Relaxed structures from a DFT study of these cases:
- solid Zn(C11H11N2)2 (C11H11N2 has SMILES Cc1cc(C)c(-c2ccccn2)[n-]1); molecular crystal
- gaseous Zn(C11H11N2)2 (C11H11N2 has SMILES Cc1cc(C)c(-c2ccccn2)[n-]1)

They can include metastable forms, forms that only their symmetry keeps from distorting, and reference structures, such as a clean host or a free molecule. Many lattices were held, and may come from another functional.

The crystal (Zn(C11H11N2)2), relaxed in rev-vdW-DF2 with the lattice free:
{"group": "P-1", "cell": {"a": 11.773, "b": 12.19, "c": 13.659, "alpha": 81.61, "beta": 84.18, "gamma": 87.46}, "sites": [["C", "2i", 0.0493, 0.8471, 0.3632], ["C", "2i", 0.0588, 0.8962, 0.9448], ["C", "2i", 0.0695, 0.1058, 0.6218], ["C", "2i", 0.0768, 0.7104, 0.7669], ["C", "2i", 0.1038, 0.6204, 0.7038], ["C", "2i", 0.106, 0.003, 0.5929], ["C", "2i", 0.1067, 0.6333, 0.5994], ["C", "2i", 0.1091, 0.814, 0.0091], ["C", "2i", 0.1247, 0.954, 0.8638], ["C", "2i", 0.1313, 0.4833, 0.921], ["C", "2i", 0.1334, 0.5076, 0.7333], ["C", "2i", 0.138, 0.5303, 0.5684], ["C", "2i", 0.1432, 0.6065, 0.1916], ["C", "2i", 0.1442, 0.4424, 0.8286], ["C", "2i", 0.1448, 0.4114, 0.0077], ["C", "2i", 0.1561, 0.5016, 0.4653], ["C", "2i", 0.17, 0.1839, 0.3649], ["C", "2i", 0.171, 0.2986, 0.0041], ["C", "2i", 0.1833, 0.2631, 0.9115], ["C", "2i", 0.2255, 0.9925, 0.5952], ["C", "2i", 0.2266, 0.7863, 0.9912], ["C", "2i", 0.229, 0.0878, 0.2094], ["C", "2i", 0.2395, 0.9232, 0.8496], ["C", "2i", 0.2511, 0.1558, 0.2801], ["C", "2i", 0.2582, 0.0917, 0.6252], ["C", "2i", 0.2587, 0.6257, 0.1365], ["C", "2i", 0.2894, 0.7034, 0.0513], ["C", "2i", 0.2987, 0.8939, 0.573], ["C", "2i", 0.3256, 0.0875, 0.1397], ["C", "2i", 0.3445, 0.0262, 0.0525], ["C", "2i", 0.3601, 0.5654, 0.1584], ["C", "2i", 0.3623, 0.1944, 0.2505], ["C", "2i", 0.366, 0.1294, 0.6468], ["C", "2i", 0.3942, 0.6397, 0.7333], ["C", "2i", 0.409, 0.3031, 0.385], ["C", "2i", 0.4132, 0.6003, 0.6424], ["C", "2i", 0.4289, 0.4277, 0.9254], ["C", "2i", 0.433, 0.2658, 0.2915], ["C", "2i", 0.4348, 0.8928, 0.3215], ["C", "2i", 0.4385, 0.7848, 0.297], ["C", "2i", 0.4483, 0.6071, 0.0869], ["C", "2i", 0.4589, 0.2756, 0.6979], ["C", "2i", 0.4684, 0.0645, 0.6499], ["C", "2i", 0.4858, 0.3696, 0.4174], ["H", "2i", 0.0038, 0.3026, 0.1846], ["H", "2i", 0.0324, 0.0842, 0.0424], ["H", "2i", 0.0514, 0.943, 0.5707], ["H", "2i", 0.0533, 0.7575, 0.3908], ["H", "2i", 0.0584, 0.7699, 0.0727], ["H", "2i", 0.0688, 0.7913, 0.7203], ["H", "2i", 0.0775, 0.597, 0.1415], ["H", "2i", 0.0818, 0.8573, 0.2836], ["H", "2i", 0.0878, 0.7099, 0.5513], ["H", "2i", 0.0879, 0.1448, 0.364], ["H", "2i", 0.0884, 0.019, 0.8114], ["H", "2i", 0.0922, 0.5445, 0.4185], ["H", "2i", 0.1087, 0.8892, 0.4016], ["H", "2i", 0.1112, 0.571, 0.9237], ["H", "2i", 0.1125, 0.6753, 0.2329], ["H", "2i", 0.1364, 0.443, 0.0789], ["H", "2i", 0.1442, 0.7175, 0.816], ["H", "2i", 0.1444, 0.5304, 0.246], ["H", "2i", 0.1483, 0.4118, 0.4656], ["H", "2i", 0.1504, 0.0439, 0.2084], ["H", "2i", 0.1525, 0.2742, 0.3603], ["H", "2i", 0.1835, 0.2405, 0.0713], ["H", "2i", 0.2013, 0.1545, 0.4378], ["H", "2i", 0.2049, 0.1764, 0.9033], ["H", "2i", 0.2415, 0.5251, 0.4286], ["H", "2i", 0.2501, 0.8355, 0.5405], ["H", "2i", 0.2623, 0.0032, 0.0306], ["H", "2i", 0.2949, 0.9641, 0.7872], ["H", "2i", 0.3165, 0.6196, 0.7825], ["H", "2i", 0.3302, 0.8471, 0.6411], ["H", "2i", 0.3315, 0.2775, 0.4319], ["H", "2i", 0.3493, 0.5501, 0.6188], ["H", "2i", 0.3565, 0.9443, 0.3168], ["H", "2i", 0.3649, 0.7484, 0.2727], ["H", "2i", 0.3684, 0.4974, 0.219], ["H", "2i", 0.3743, 0.9168, 0.5207], ["H", "2i", 0.3796, 0.398, 0.8704], ["H", "2i", 0.3901, 0.394, 0.9998], ["H", "2i", 0.3903, 0.0765, 0.9878], ["H", "2i", 0.3952, 0.9484, 0.0692], ["H", "2i", 0.4177, 0.5185, 0.9172], ["H", "2i", 0.4511, 0.3602, 0.7163], ["H", "2i", 0.468, 0.3969, 0.4904], ["H", "2i", 0.4708, 0.9801, 0.632], ["N", "2i", 0.154, 0.4543, 0.6494], ["N", "2i", 0.1617, 0.1596, 0.6409], ["N", "2i", 0.1701, 0.3317, 0.8267], ["N", "2i", 0.2889, 0.842, 0.9098], ["N", "2i", 0.3642, 0.2349, 0.671], ["N", "2i", 0.4053, 0.6901, 0.0227], ["N", "2i", 0.4059, 0.1526, 0.1642], ["N", "2i", 0.4679, 0.7039, 0.7658], ["Zn", "2i", 0.1982, 0.2987, 0.6825], ["Zn", "2i", 0.4527, 0.7778, 0.8946]]}

A free molecule (22 C, 22 H, 4 N and 1 Zn atoms), relaxed in rev-vdW-DF2:
49
pbc="F F F"
H 2.231 -5.415 -0.058
H -5.7 0.89 -1.008
H 1.04 -4.597 -2.132
H -5.054 -0.638 0.898
H 2.443 -3.91 1.898
H -3.926 1.976 -2.353
H 2.004 0.298 4.85
H 0.774 3.325 -3.996
H 0.112 -2.266 -2.115
H -2.611 -0.994 1.346
H 3.014 -2.112 5.024
H 3.646 -2.719 3.481
H 2.105 -3.334 4.114
H -1.724 3.795 -4.628
H -2.809 3.811 -3.224
H -2.805 2.42 -4.329
H 0.878 2.71 2.133
H 0.814 2.571 3.91
H -0.596 2.116 2.922
H 2.748 2.019 -1.019
H 3.027 2.438 -2.729
H 2.786 0.741 -2.249
C 1.81 -4.408 -0.096
C -4.649 0.705 -0.776
C 1.15 -3.963 -1.253
C -4.301 -0.146 0.284
C 1.931 -3.572 1
C -3.662 1.313 -1.532
C 1.725 -0.048 3.856
C 0.312 2.704 -3.23
C 0.635 -2.676 -1.245
C -2.951 -0.345 0.534
C 1.387 -2.265 0.953
C -2.299 1.076 -1.233
C 1.446 -1.3 2.011
C -1.183 1.644 -1.93
C 1.997 -1.319 3.314
C -1.07 2.527 -3.029
C 1.029 0.697 2.888
C 0.993 1.94 -2.267
N 0.743 -1.855 -0.19
N -1.984 0.236 -0.192
N 0.863 -0.059 1.777
N 0.09 1.302 -1.485
C 2.724 -2.426 4.012
C -2.157 3.166 -3.837
C 0.507 2.093 2.969
C 2.462 1.778 -2.057
Zn 0.058 0.076 0.018

A free molecule (22 C, 22 H, 4 N and 1 Zn atoms), relaxed in rev-vdW-DF2:
49
pbc="F F F"
H -4.807 1.801 -2.77
H 0.627 0.84 5.739
H -3.415 3.521 -1.55
H -1.355 -0.507 4.936
H -4.073 -0.564 -2.799
H 2.256 1.712 4.089
H -1.233 -4.772 -1.876
H 4.505 2.704 -0.448
H -1.322 2.743 -0.403
H -1.587 -0.904 2.469
H -3.435 -2.536 -3.831
H -4.349 -2.816 -2.334
H -3.465 -4.152 -3.098
H 3.39 3.422 3.015
H 4.892 3.25 2.085
H 4.368 1.947 3.169
H 0.977 -3.394 0.815
H 1.898 -3.051 -0.662
H 1.096 -4.63 -0.462
H 2.616 0.199 -2.543
H 3.474 1.742 -2.783
H 1.695 1.706 -2.712
C -3.89 1.509 -2.256
C 0.484 0.643 4.674
C -3.123 2.472 -1.58
C -0.621 -0.106 4.238
C -3.484 0.186 -2.274
C 1.396 1.133 3.756
C -1.225 -3.704 -1.659
C 3.635 2.182 -0.052
C -1.967 2.044 -0.945
C -0.752 -0.326 2.875
C -2.295 -0.196 -1.609
C 1.214 0.879 2.376
C -1.761 -1.525 -1.552
C 2.081 1.322 1.325
C -2.196 -2.77 -2.064
C 3.267 2.093 1.304
C -0.242 -3.019 -0.925
C 2.682 1.477 -0.808
N -1.564 0.765 -0.951
N 0.123 0.146 1.975
N -0.566 -1.706 -0.862
N 1.747 0.96 0.024
C -3.42 -3.077 -2.869
C 4.01 2.705 2.45
C 0.993 -3.552 -0.277
C 2.616 1.272 -2.285
Zn 0.105 -0.066 -0.074
